First-principles data

At the HSE06 level, RbBr3 (R-3m) shows a calculated band gap E_g of 3.07 eV. According to r²SCAN+D4, Zr2Te (P4/nmm) has a calculated band gap E_g of 0.00 eV. According to r2SCAN, HfZrB2O (R3m) has a calculated band gap E_g of 0.00 eV. At the HSE06 level, NaAlBr4 (I41/a) shows a calculated band gap E_g of 5.26 eV.